r2SCAN meta-GGA run on Mn3NiPt4 (I4/mmm, No. 139) finished: mean Bader atomic volume of manganese = 10.0 Å3, mean Bader atomic volume of nickel = 10.8 Å3, mean Bader atomic volume of platinum = 18.3 Å3
r2SCAN meta-GGA run on Ba8Ag2Al (Cm, No. 8) finished: mean Bader atomic volume of barium = 47.7 Å3, mean Bader atomic volume of silver = 55.4 Å3, mean Bader atomic volume of aluminum = 62.3 Å3
r2SCAN meta-GGA run on YScAl2 (Fm-3m, No. 225) finished: mean Bader atomic volume of yttrium = 17.0 Å3, mean Bader atomic volume of scandium = 13.2 Å3, mean Bader atomic volume of aluminum = 27.4 Å3
r²SCAN+rVV10 run on (NH4)2Mg3(SO4)3(OH)2·2H2O (Cmc21) finished: mean Bader atomic volume of nitrogen = 14.2 Å3, mean Bader atomic volume of hydrogen = 2.3 Å3, mean Bader atomic volume of magnesium = 4.7 Å3, mean Bader atomic volume of sulfur = 3.3 Å3, mean Bader atomic volume of oxygen = 15.2 Å3
r2SCAN meta-GGA run on V12PdSi3 (Pmmm) finished: mean Bader atomic volume of vanadium = 11.3 Å3, mean Bader atomic volume of palladium = 19.5 Å3, mean Bader atomic volume of silicon = 17.7 Å3
r2SCAN meta-GGA run on Cs5BiMo4O16 (C2/c, No. 15) finished: mean Bader atomic volume of cesium = 34.0 Å3, mean Bader atomic volume of bismuth = 18.8 Å3, mean Bader atomic volume of molybdenum = 11.4 Å3, mean Bader atomic volume of oxygen = 18.2 Å3
r2SCAN meta-GGA run on Y3IrAl3GeSi (P-6, No. 174) finished: mean Bader atomic volume of yttrium = 15.5 Å3, mean Bader atomic volume of iridium = 37.8 Å3, mean Bader atomic volume of aluminum = 10.3 Å3, mean Bader atomic volume of germanium = 30.3 Å3, mean Bader atomic volume of silicon = 30.4 Å3
r²SCAN+U run on Co2V2O5(SeO3)2 (P2_1/m, No. 11) finished: mean Bader atomic volume of cobalt = 9.3 Å3, mean Bader atomic volume of vanadium = 7.4 Å3, mean Bader atomic volume of selenium = 14.8 Å3, mean Bader atomic volume of oxygen = 14.4 Å3
r²SCAN+rVV10 run on C7H6ClN5Zn (P2_1/c, No. 14) finished: mean Bader atomic volume of zinc = 11.9 Å3, mean Bader atomic volume of carbon = 9.6 Å3, mean Bader atomic volume of nitrogen = 13.4 Å3, mean Bader atomic volume of hydrogen = 6.3 Å3, mean Bader atomic volume of chlorine = 36.1 Å3
r2SCAN meta-GGA run on Sr2Pd2Sn (Fdd2, No. 43) finished: mean Bader atomic volume of strontium = 20.5 Å3, mean Bader atomic volume of palladium = 28.2 Å3, mean Bader atomic volume of tin = 32.3 Å3
r²SCAN+rVV10 run on ordered Cs1.5RbK0.5As (P3m1, No. 156) finished: mean Bader atomic volume of cesium = 43.4 Å3, mean Bader atomic volume of rubidium = 34.2 Å3, mean Bader atomic volume of potassium = 27.3 Å3, mean Bader atomic volume of arsenic = 59.7 Å3
r²SCAN+rVV10 run on Tl3La2ScSe6 (C2/m, No. 12) finished: mean Bader atomic volume of thallium = 31.3 Å3, mean Bader atomic volume of lanthanum = 22.0 Å3, mean Bader atomic volume of scandium = 11.3 Å3, mean Bader atomic volume of selenium = 34.4 Å3
r2SCAN meta-GGA run on Li3BP2O8 (P-1, No. 2) finished: mean Bader atomic volume of lithium = 3.2 Å3, mean Bader atomic volume of boron = 1.1 Å3, mean Bader atomic volume of phosphorus = 2.7 Å3, mean Bader atomic volume of oxygen = 15.4 Å3
r2SCAN meta-GGA run on Zr5TaN6 (C2/m) finished: mean Bader atomic volume of zirconium = 11.3 Å3, mean Bader atomic volume of tantalum = 11.8 Å3, mean Bader atomic volume of nitrogen = 12.1 Å3
r²SCAN+U run on Th4UO10 (R-3m, No. 166) finished: mean Bader atomic volume of thorium = 17.1 Å3, mean Bader atomic volume of uranium = 16.4 Å3, mean Bader atomic volume of oxygen = 13.2 Å3
r2SCAN meta-GGA run on GdCu2Si2 (I4/mmm, No. 139) finished: mean Bader atomic volume of gadolinium = 16.7 Å3, mean Bader atomic volume of copper = 13.9 Å3, mean Bader atomic volume of silicon = 17.2 Å3
r²SCAN+rVV10 run on Tl2Au2UTe4 (C2/m) finished: mean Bader atomic volume of thallium = 30.8 Å3, mean Bader atomic volume of gold = 23.8 Å3, mean Bader atomic volume of uranium = 22.1 Å3, mean Bader atomic volume of tellurium = 35.2 Å3
r2SCAN meta-GGA run on Ti7In3 (C2/m, No. 12) finished: mean Bader atomic volume of titanium = 15.1 Å3, mean Bader atomic volume of indium = 26.4 Å3
r2SCAN meta-GGA run on TiNbPd4 (Pmmm, No. 47) finished: mean Bader atomic volume of titanium = 10.0 Å3, mean Bader atomic volume of niobium = 13.3 Å3, mean Bader atomic volume of palladium = 17.2 Å3
r2SCAN meta-GGA run on HfTi2C (Cmmm, No. 65) finished: mean Bader atomic volume of hafnium = 19.9 Å3, mean Bader atomic volume of titanium = 14.2 Å3, mean Bader atomic volume of carbon = 14.2 Å3
r2SCAN meta-GGA run on Sc2Au4Zn5 (Fmmm, No. 69) finished: mean Bader atomic volume of scandium = 12.4 Å3, mean Bader atomic volume of gold = 23.6 Å3, mean Bader atomic volume of zinc = 15.3 Å3
r²SCAN+U+rVV10 run on Tl2Co3F8 (C2/m) finished: mean Bader atomic volume of thallium = 31.9 Å3, mean Bader atomic volume of cobalt = 9.3 Å3, mean Bader atomic volume of fluorine = 14.5 Å3
r²SCAN+rVV10 run on NpZrS4 (C2/m, No. 12) finished: mean Bader atomic volume of neptunium = 18.9 Å3, mean Bader atomic volume of zirconium = 12.6 Å3, mean Bader atomic volume of sulfur = 29.8 Å3
r²SCAN+rVV10 run on C8H18ClLiN2O4 (Fdd2, No. 43) finished: mean Bader atomic volume of lithium = 2.9 Å3, mean Bader atomic volume of carbon = 8.2 Å3, mean Bader atomic volume of oxygen = 17.7 Å3, mean Bader atomic volume of nitrogen = 8.7 Å3, mean Bader atomic volume of hydrogen = 5.8 Å3, mean Bader atomic volume of chlorine = 37.0 Å3
r2SCAN meta-GGA run on MgIr5Ga4 (P4/mmm, No. 123) finished: mean Bader atomic volume of magnesium = 4.8 Å3, mean Bader atomic volume of iridium = 19.2 Å3, mean Bader atomic volume of gallium = 9.7 Å3
r²SCAN+rVV10 run on C14H14N2O4 (P-1, No. 2) finished: mean Bader atomic volume of carbon = 8.9 Å3, mean Bader atomic volume of hydrogen = 5.1 Å3, mean Bader atomic volume of oxygen = 17.2 Å3, mean Bader atomic volume of nitrogen = 14.1 Å3
r2SCAN meta-GGA run on La2Rh5SnB2 (P4/mbm, No. 127) finished: mean Bader atomic volume of lanthanum = 17.9 Å3, mean Bader atomic volume of rhodium = 17.2 Å3, mean Bader atomic volume of tin = 19.8 Å3, mean Bader atomic volume of boron = 8.4 Å3
r2SCAN meta-GGA run on Mg2AgBi (P4/mmm) finished: mean Bader atomic volume of magnesium = 7.4 Å3, mean Bader atomic volume of silver = 34.5 Å3, mean Bader atomic volume of bismuth = 40.0 Å3
r²SCAN+U+rVV10 run on MnTcBr6 (P-31m, No. 162) finished: mean Bader atomic volume of manganese = 11.8 Å3, mean Bader atomic volume of technetium = 13.7 Å3, mean Bader atomic volume of bromine = 34.5 Å3
r2SCAN meta-GGA run on La8C8Cl5 (P2_1/c, No. 14) finished: mean Bader atomic volume of lanthanum = 22.5 Å3, mean Bader atomic volume of carbon = 15.5 Å3, mean Bader atomic volume of chlorine = 29.1 Å3
r2SCAN meta-GGA run on Ra3OsO6 (I4/m, No. 87) finished: mean Bader atomic volume of radium = 27.0 Å3, mean Bader atomic volume of osmium = 10.1 Å3, mean Bader atomic volume of oxygen = 14.5 Å3
r²SCAN+rVV10 run on C15H14BrCuN3O2 (P-1) finished: mean Bader atomic volume of nitrogen = 12.6 Å3, mean Bader atomic volume of hydrogen = 6.3 Å3, mean Bader atomic volume of copper = 11.4 Å3, mean Bader atomic volume of carbon = 9.8 Å3, mean Bader atomic volume of oxygen = 16.5 Å3, mean Bader atomic volume of bromine = 37.5 Å3